Crystal	System	Method	Remark	Result
non-crystalline Ga-Zn oxide of metal composition Ga:Zn = 5:1	O atom (bonded to 3 Ga at 1.80 to 2.13 Å), non-defective cell, melt-quench realization 8	HSE06 on r2SCAN geometries	such values missed their lab check; a learned potential made the glass	¹⁷O QCC (C_Q) 5.59 MHz
amorphous 2:3:1 indium-gallium-zinc oxide	O atom (bonded to 1 Ga and 2 Zn; 2.81 Å from the defect) at an O vacancy with one H 2.5 Å away (charge -1; as H on metal; the missing O was bonded to 2 Ga and 1 Zn; the metals nearest to the vacant site are Ga at 1.4 Å, Zn at 1.6 Å, Ga at 2.9 Å, Ga at 3.4 Å and Zn at 3.4 Å)	r2SCAN	such values missed their lab check; a learned potential made the glass; metals trap two of the electrons, and in HSE06 such forms are almost never as stable as charge +1	¹⁷O QCC (C_Q) 5.35 MHz; asymmetry parameter η of the electric field gradient tensor 0.32
amorphous 3:1:1 indium-gallium-zinc oxide	O atom (bonded to 3 In; 3.75 Å from the defect) at an O vacancy (charge 0; the missing O was bonded to 4 In; nearest metals In at 1.8 Å, In at 2.1 Å, In at 2.4 Å, In at 2.6 Å and In at 3.8 Å)	HSE06 on r2SCAN geometries	such values missed their lab check; a learned potential made the glass	¹⁷O QCC (C_Q) 5.64 MHz
amorphous 1:1:2 indium-gallium-zinc oxide	O atom (bonded to 1 In and 2 Zn; 2.79 Å from the defect) at interstitial H (charge -1; as H on metal; nearest metals Ga at 1.6 Å, In at 2.2 Å, Zn at 2.6 Å, Zn at 2.7 Å and Ga at 3.6 Å)	r2SCAN	such values missed their lab check; a learned potential made the glass; usually not the lowest form at this charge; includes a lasting rearrangement of the glass	¹⁷O QCC (C_Q) 4.62 MHz; asymmetry parameter η of the electric field gradient tensor 0.53
non-crystalline In-Zn oxide of metal composition In:Zn = 1:2	O atom (bonded to 2 In and 2 Zn; 3.09 Å from the defect) at an O vacancy (charge 0; the missing O was bonded to 1 In and 3 Zn; nearest metals Zn at 1.5 Å, Zn at 1.7 Å, Zn at 1.8 Å, In at 2.8 Å and In at 2.9 Å)	HSE06 on r2SCAN geometries	such values missed their lab check; a learned potential made the glass	¹⁷O QCC (C_Q) -4.16 MHz
amorphous 3:1:2 indium-gallium-zinc oxide	O atom (bonded to 1 In and 3 Zn; 2.84 Å from the defect) at interstitial H (charge -1; as a hydroxyl; nearest metals In at 2.5 Å, In at 2.6 Å, Zn at 2.6 Å, Zn at 2.7 Å and Zn at 2.7 Å)	LAK on r2SCAN geometries	such values missed their lab check; a learned potential made the glass; metals trap two of the electrons, and in HSE06 such forms are almost never as stable as charge +1; includes a lasting rearrangement of the glass	¹⁷O QCC (C_Q) -2.33 MHz
amorphous 1:1:4 indium-gallium-zinc oxide	O atom (neighbours Ga at 1.90 Å (which has 4 O), Ga at 1.91 Å (4 O), Zn at 1.95 Å (4 O), Zn at 2.27 Å (4 O); 1.59 Å from the defect) at an O vacancy (charge +2; the missing O was bonded to 1 In, 1 Ga and 2 Zn; nearest metals Zn at 2.1 Å, Zn at 2.3 Å, Ga at 2.3 Å, In at 2.6 Å and Ga at 2.9 Å)	HSE06 on r2SCAN geometries	such values missed their lab check; a learned potential made the glass	¹⁷O QCC (C_Q) -2.66 MHz; asymmetry parameter η of the electric field gradient tensor 0.78
amorphous 1:4:1 indium-gallium-zinc oxide	O atom (bonded to 2 In and 2 Ga; to 1 In and 2 Ga without the defect; 3.33 Å from the defect) at an O vacancy holding one H (charge +1; as H on metal; the missing O was bonded to 1 In, 2 Ga and 1 Zn; nearest metals Ga at 1.8 Å, In at 2.3 Å, Ga at 2.8 Å, Zn at 2.9 Å and Zn at 3.2 Å)	HSE06 on r2SCAN geometries	such values missed their lab check; a learned potential made the glass	¹⁷O QCC (C_Q) 4.09 MHz
non-crystalline In-Ga oxide of metal composition In:Ga = 1:5	O atom (bonded to 1 In and 2 Ga; 2.73 Å from the defect) at an O vacancy holding one H (charge -1; as H on metal; the missing O was bonded to 3 Ga; nearest metals Ga at 1.8 Å, Ga at 1.8 Å, Ga at 2.0 Å, Ga at 3.3 Å and Ga at 3.6 Å)	r2SCAN	such values missed their lab check; a learned potential made the glass; metals trap two of the electrons, and in HSE06 such forms are almost never as stable as charge +1	¹⁷O QCC (C_Q) 4.70 MHz; asymmetry parameter η of the electric field gradient tensor 0.34
amorphous 5:1:6 indium-gallium-zinc oxide	O atom (bonded to 2 In and 2 Zn; 3.67 Å from the defect) at interstitial H (charge -1; as H on metal; nearest metals Zn at 1.7 Å, Zn at 1.9 Å, In at 2.3 Å, Zn at 2.5 Å and Zn at 3.1 Å)	r2SCAN	such values missed their lab check; a learned potential made the glass; usually not the lowest form at this charge; includes a lasting rearrangement of the glass	¹⁷O QCC (C_Q) 3.33 MHz; asymmetry parameter η of the electric field gradient tensor 0.68
non-crystalline Ga-Zn oxide of metal composition Ga:Zn = 1:5	O atom (bonded to 4 Zn; 2.95 Å from the defect) at interstitial H (charge +1; as a hydroxyl; nearest metals Zn at 2.3 Å, Zn at 2.5 Å, Zn at 2.5 Å, Zn at 2.6 Å and Zn at 2.7 Å)	LAK on r2SCAN geometries	such values missed their lab check; a learned potential made the glass	¹⁷O QCC (C_Q) -2.49 MHz
non-crystalline In-Zn oxide of metal composition In:Zn = 1:5	O atom (bonded to 1 In and 3 Zn; 3.91 Å from the defect) at interstitial H (charge +1; as a hydroxyl; nearest metals Zn at 2.4 Å, Zn at 2.6 Å, Zn at 2.6 Å, Zn at 2.8 Å and Zn at 2.9 Å)	HSE06 on r2SCAN geometries	such values missed their lab check; a learned potential made the glass; includes a lasting rearrangement of the glass	¹⁷O QCC (C_Q) -2.14 MHz
a-Ga2O3	O atom (bonded to 3 Ga; 2.45 Å from the defect) (the lower in coupling of 2 such) at an O vacancy holding one H (charge -1; as H on metal; the missing O was bonded to 3 Ga; nearest metals Ga at 1.7 Å, Ga at 1.9 Å, Ga at 2.1 Å, Ga at 3.1 Å and Ga at 3.3 Å)	r2SCAN	such values missed their lab check; a learned potential made the glass; metals trap two of the electrons; includes a lasting rearrangement of the glass	¹⁷O QCC (C_Q) 5.26 MHz; asymmetry parameter η of the electric field gradient tensor 0.65
non-crystalline In-Ga oxide of metal composition In:Ga = 3:1	O atom (bonded to 2 In and 1 Ga; 3.36 Å from the defect) at interstitial H (charge -1; as a hydroxyl; nearest metals Ga at 2.4 Å, In at 2.4 Å, In at 2.5 Å, In at 2.7 Å and In at 3.5 Å)	LAK on r2SCAN geometries	such values missed their lab check; a learned potential made the glass; metals trap two of the electrons, and in HSE06 such forms are almost never as stable as charge +1; includes a lasting rearrangement of the glass	¹⁷O QCC (C_Q) 3.97 MHz
non-crystalline In-Ga oxide of metal composition In:Ga = 1:1	O atom (bonded to 1 In and 2 Ga; 3.56 Å from the defect) at interstitial H (charge +1; as a hydroxyl; nearest metals Ga at 2.4 Å, Ga at 2.4 Å, In at 2.8 Å, In at 2.9 Å and Ga at 3.0 Å)	LAK on r2SCAN geometries	such values missed their lab check; a learned potential made the glass; includes a lasting rearrangement of the glass	¹⁷O QCC (C_Q) 5.30 MHz
non-crystalline In-Ga oxide of metal composition In:Ga = 1:2	O atom (bonded to 1 In and 2 Ga at 1.86 to 2.11 Å), non-defective cell, melt-quench realization 6	HSE06 on r2SCAN geometries	such values missed their lab check; a learned potential made the glass	¹⁷O QCC (C_Q) 5.55 MHz
non-crystalline Ga-Zn oxide of metal composition Ga:Zn = 2:1	O atom (bonded to 2 Ga and 2 Zn; 3.29 Å from the defect) at an O vacancy holding two H (charge +2; as one H on metal and a hydroxyl; the missing O was bonded to 2 Ga and 2 Zn; nearest metals Ga at 1.7 Å, Ga at 2.3 Å, Zn at 2.4 Å, Zn at 2.5 Å and Ga at 3.5 Å)	LAK on r2SCAN geometries	such values missed their lab check; a learned potential made the glass	¹⁷O QCC (C_Q) -2.31 MHz
amorphous 3:2:1 indium-gallium-zinc oxide	O atom (bonded to 2 In and 1 Ga; 3.76 Å from the defect) at interstitial H (charge +1; as a hydroxyl; nearest metals Zn at 2.3 Å, In at 2.4 Å, In at 2.6 Å, In at 2.7 Å and In at 3.5 Å)	r2SCAN	such values missed their lab check; a learned potential made the glass	¹⁷O QCC (C_Q) 5.26 MHz; asymmetry parameter η of the electric field gradient tensor 0.44
amorphous In-Ga-Zn oxide (In:Ga:Zn = 2:1:1)	O atom (bonded to 3 In; 3.14 Å from the defect) at an O vacancy with one H 3.4 Å away (charge -1; as H on metal; the missing O was bonded to 3 In and 1 Zn; the metals nearest to the vacant site are Ga at 1.6 Å, In at 1.7 Å, In at 2.4 Å, Zn at 3.0 Å and In at 3.6 Å)	HSE06 on r2SCAN geometries	such values missed their lab check; a learned potential made the glass; metals trap two of the electrons, and in HSE06 such forms are almost never as stable as charge +1	¹⁷O QCC (C_Q) 4.26 MHz
non-crystalline In-Zn oxide of metal composition In:Zn = 2:1	O atom (bonded to 2 In and 2 Zn; to 2 In and 1 Zn without the defect; 1.58 Å from the defect) at an O vacancy (charge +2; the missing O was bonded to 2 In and 1 Zn; nearest metals Zn at 1.5 Å, In at 2.1 Å, Zn at 2.7 Å, In at 2.9 Å and Zn at 3.1 Å)	LAK on r2SCAN geometries	such values missed their lab check; a learned potential made the glass; the sign means little, as η is near 1	¹⁷O QCC (C_Q) -3.71 MHz
amorphous 1:3:6 indium-gallium-zinc oxide	O atom (bonded to 1 In, 1 Ga and 1 Zn; 2.14 Å from the defect) at interstitial H (charge -1; as a hydroxyl; nearest metals Zn at 2.5 Å, Ga at 2.5 Å, Zn at 2.5 Å, Ga at 2.7 Å and Zn at 3.0 Å)	r2SCAN	such values missed their lab check; a learned potential made the glass; metals trap two of the electrons, and in HSE06 such forms are almost never as stable as charge +1; includes a lasting rearrangement of the glass	¹⁷O QCC (C_Q) 4.46 MHz; asymmetry parameter η of the electric field gradient tensor 0.20
amorphous Ga-Zn oxide (Ga:Zn = 1:2)	O atom (bonded to 1 Ga and 3 Zn at 1.88 to 2.05 Å), defect-free, quenched sample 4	r2SCAN	such values missed their lab check; a learned potential made the glass	¹⁷O QCC (C_Q) 1.78 MHz; asymmetry parameter η of the electric field gradient tensor 0.09
a-InGaZnO4	O atom (bonded to 2 In and 1 Ga; 3.94 Å from the defect) at interstitial H (charge +1; as a hydroxyl; nearest metals Ga at 2.3 Å, In at 2.5 Å, Zn at 2.5 Å, In at 2.8 Å and In at 3.4 Å)	r2SCAN	such values missed their lab check; a learned potential made the glass; includes a lasting rearrangement of the glass	¹⁷O QCC (C_Q) 3.93 MHz; asymmetry parameter η of the electric field gradient tensor 0.88
a-In2O3	O atom (bonded to 4 In; 2.85 Å from the defect) at interstitial H (charge -1; as a hydroxyl; nearest metals In at 2.4 Å, In at 2.5 Å, In at 2.7 Å, In at 2.9 Å and In at 2.9 Å)	LAK on r2SCAN geometries	such values missed their lab check; a learned potential made the glass; it may ionize in a larger cell; metals trap two of the electrons, and in HSE06 such forms are almost never as stable as charge +1; includes a lasting rearrangement of the glass	¹⁷O QCC (C_Q) 2.23 MHz
non-crystalline Ga-Zn oxide of metal composition Ga:Zn = 1:1	O atom (bonded to 2 Ga and 1 Zn; 3.49 Å from the defect) at interstitial H (charge +1; as a hydroxyl; nearest metals Ga at 2.4 Å, Ga at 2.5 Å, Zn at 2.8 Å, Zn at 2.8 Å and Ga at 3.0 Å)	HSE06 on r2SCAN geometries	such values missed their lab check; a learned potential made the glass	¹⁷O QCC (C_Q) 5.65 MHz
amorphous 2:1:3 indium-gallium-zinc oxide	O atom (bonded to 4 Zn; 3.06 Å from the defect) at an O vacancy (charge 0; the missing O was bonded to 2 In and 2 Zn; nearest metals Zn at 1.4 Å, In at 1.8 Å, Zn at 1.9 Å, In at 2.5 Å and In at 3.5 Å)	r2SCAN	such values missed their lab check; a learned potential made the glass	¹⁷O QCC (C_Q) 3.02 MHz; asymmetry parameter η of the electric field gradient tensor 0.64
amorphous 1:2:1 indium-gallium-zinc oxide	O atom (bonded to 1 In, 1 Ga and 1 Zn; 3.55 Å from the defect) at an O vacancy (charge +2; the missing O was bonded to 1 In, 1 Ga and 2 Zn; nearest metals Ga at 2.5 Å, In at 2.6 Å, Zn at 2.6 Å, Zn at 3.4 Å and Ga at 3.5 Å)	r2SCAN	such values missed their lab check; a learned potential made the glass	¹⁷O QCC (C_Q) 5.28 MHz; asymmetry parameter η of the electric field gradient tensor 0.51
amorphous In-Ga-Zn oxide (In:Ga:Zn = 2:1:2)	O atom (bonded to 2 In, 1 Ga and 1 Zn; 2.76 Å from the defect) at an O vacancy holding two H (charge 0; as two H on metals; the missing O was bonded to 2 In and 1 Zn; nearest metals Zn at 2.0 Å, In at 2.1 Å, Zn at 2.9 Å, In at 3.1 Å and Zn at 3.4 Å)	r2SCAN	such values missed their lab check; a learned potential made the glass; includes a lasting rearrangement of the glass	¹⁷O QCC (C_Q) -2.38 MHz; asymmetry parameter η of the electric field gradient tensor 0.06
amorphous In-Zn oxide (In:Zn = 5:1)	O atom (bonded to 3 In; to 4 In without the defect; 2.93 Å from the defect) at interstitial H (charge -1; as a hydroxyl; nearest metals Zn at 2.2 Å, In at 2.4 Å, In at 2.5 Å, In at 2.7 Å and In at 3.1 Å)	r2SCAN	such values missed their lab check; a learned potential made the glass; the structure isn't a minimum in HSE06; it may ionize in a larger cell; metals trap two of the electrons, and in HSE06 such forms are almost never as stable as charge +1; includes a lasting rearrangement of the glass	¹⁷O QCC (C_Q) 3.07 MHz; asymmetry parameter η of the electric field gradient tensor 0.47
amorphous 1:3:2 indium-gallium-zinc oxide	O atom (bonded to 1 In, 1 Ga and 2 Zn; 3.40 Å from the defect) at interstitial H (charge +1; as a hydroxyl; nearest metals Ga at 2.4 Å, Zn at 2.6 Å, Ga at 2.7 Å, Ga at 2.9 Å and Zn at 3.0 Å)	HSE06 on r2SCAN geometries	such values missed their lab check; a learned potential made the glass	¹⁷O QCC (C_Q) -2.21 MHz
amorphous In-Ga oxide (In:Ga = 2:1)	O atom (bonded to 3 In; 3.73 Å from the defect) at interstitial H (charge +1; as a hydroxyl; nearest metals In at 2.3 Å, In at 2.5 Å, In at 2.8 Å, In at 2.8 Å and In at 2.8 Å)	r2SCAN	such values missed their lab check; a learned potential made the glass; the sign means little, as η is near 1	¹⁷O QCC (C_Q) 4.46 MHz; asymmetry parameter η of the electric field gradient tensor 0.97